Computed values

Crystal & System & Functional & Remark & IR intensity per cell from the dynamic dipole normal to the surface [km/mol] \\
\hline
α-cristobalite SiO2(101) with 4.9 single silanols per nm² & band of the bend of OH bonded to Si and Zn (one mode per cell) at the reacting site before the step Zn-O-H* + HfCl4 → Zn-O-HfCl3* + HCl (earlier: ZnMe2 binds at O-H and loses Me as CH4, then H2O replaces the grafted group's Me with OH, releasing CH4), 1.6 nm² cell & rev-vdW-DF2 & not checked against measurements & 24 \\